SevenNet-0 (machine-learned potential) predicts that Al3Cu (space group Pm-3m, cubic) has a formation energy of -0.03 eV per atom. LDA predicts that Pt4GeSi3 (space group R3m) has a formation energy of -0.51 eV per atom. r2SCAN predicts that SiSn (space group Pm-3m, cubic) (remark: doubtful: it includes the strain energy of another functional's geometry) has a formation energy of 0.67 eV per atom. PBE gives Y2ScAlN4 (space group R3m, rhombohedral) (remark: doubtful: it includes the strain energy of another functional's geometry) a formation energy of -1.50 eV per atom. PBE gives Cd4HgSe5 (space group P3m1, trigonal) (remark: doubtful: it includes the strain energy of another functional's geometry) a formation energy of -0.54 eV per atom. PBE predicts that Hf2IrAgSn2 (space group R3m, rhombohedral) (remark: doubtful: it includes the strain energy of another functional's geometry) has a formation energy of -0.39 eV per atom. PBEsol gives ReTcB4 (space group C2/m, monoclinic) a formation energy of -0.47 eV per atom. PBEsol gives AgCu5Al2 (space group R-3m, rhombohedral) a formation energy of -0.13 eV per atom. LAK gives TiTaRe2 (space group Pmmm, orthorhombic) (remark: doubtful: it includes the strain energy of another functional's geometry) a formation energy of -0.31 eV per atom. rVV10 predicts that GeSb2S2Te2 (space group R3m, rhombohedral) has a formation energy of -0.03 eV per atom. LDA predicts that WMo2ReS8 (space group Pmm2, orthorhombic) has a formation energy of -1.09 eV per atom. PBEsol predicts that In4AsSb3 (space group Amm2) has a formation energy of -0.09 eV per atom.